DFT results

ordered Mg0.5Cd0.5Te (space group Pmc2_1, orthorhombic), Bi atom occupying a Mg lattice site (BiMg), sublattice concentration 1/8 / r²SCAN / net spin magnetisation per cell 1 Bohr magnetons / maximum local spin moment 0.430 Bohr magnetons